{"formula": "Ag6TaMg", "sg": "P4/mmm", "xc": "EAM (force field)", "lowest zone-centre optic mode frequency (negative when imaginary) [1/cm]": 74.94}
{"formula": "Al3Pd2Y", "sg": "P6/mmm", "xc": "PBEsol+D3(BJ)-ATM", "lowest zone-centre optic mode frequency (negative when imaginary) [1/cm]": 107.7}
{"formula": "InPd2Sr", "sg": "R-3m", "xc": "SevenNet-l3i5 (machine-learned potential)", "lowest zone-centre optic mode frequency (negative when imaginary) [1/cm]": 49.32}
{"formula": "LuBaP2O8", "sg": "P-3m1", "xc": "PBEsol", "lowest zone-centre optic mode frequency (negative when imaginary) [1/cm]": 34.14}
{"formula": "carbon dioxide phase III", "case": "under 2 GPa", "xc": "rVV10", "lowest zone-centre optic mode frequency (negative when imaginary) [1/cm]": 74.19}
{"formula": "Cd2Pd6B", "sg": "Fm-3m", "xc": "PET-MAD-S 1.6 (machine-learned potential)", "lowest zone-centre optic mode frequency (negative when imaginary) [1/cm]": 80.05}
{"formula": "Bi4CdPd3Sr2", "sg": "P-4m2", "xc": "PBEsol", "lowest zone-centre optic mode frequency (negative when imaginary) [1/cm]": -34.50}
{"formula": "In2AlP2As", "sg": "I4/mmm", "xc": "r2SCAN", "lowest zone-centre optic mode frequency (negative when imaginary) [1/cm]": 47.11}
{"formula": "triuranium silicide (U3Si)", "sg": "I4/mmm", "case": "relaxed from Fmmm", "xc": "PBEsol", "lowest zone-centre optic mode frequency (negative when imaginary) [1/cm]": 28.93}
{"formula": "SnAl8", "sg": "I4/mmm", "xc": "HSE06", "lowest zone-centre optic mode frequency (negative when imaginary) [1/cm]": 66.66}
{"formula": "CdPbSe2", "sg": "P4/mmm", "xc": "MACE-MPA-0 (machine-learned potential)", "lowest zone-centre optic mode frequency (negative when imaginary) [1/cm]": -113.7}
{"formula": "Lu2Ba3O6", "sg": "I4/mmm", "xc": "MACE-MPA-0 (machine-learned potential)", "lowest zone-centre optic mode frequency (negative when imaginary) [1/cm]": 47.06}
{"formula": "TlSbF8", "sg": "Amm2", "xc": "PET-MAD-S 1.6 (machine-learned potential)", "lowest zone-centre optic mode frequency (negative when imaginary) [1/cm]": 19.60}
{"formula": "V3Fe4Ga", "sg": "Pmmm", "xc": "r2SCAN", "remark": "doubtful", "lowest zone-centre optic mode frequency (negative when imaginary) [1/cm]": 87.75}
{"formula": "B2 AgSc", "sg": "Pm-3m", "case": "+1% biaxial strain in the (001) plane", "xc": "PET-OMat-S (machine-learned potential)", "lowest zone-centre optic mode frequency (negative when imaginary) [1/cm]": 155.8}
{"formula": "Mg2PSb3", "sg": "Cmc2_1", "xc": "PET-MAD-S 1.6 (machine-learned potential)", "lowest zone-centre optic mode frequency (negative when imaginary) [1/cm]": 25.65}